First-principles data

Ni6Cu12O (space group P21/m) by r2SCAN (remark: the magnetic order is undecided) → total magnetic moment per atom 0.21 μB/atom
indium aluminum oxide (In2Al4O9) (space group No. 165) by r2SCAN → heat of formation -2.74 eV atom⁻¹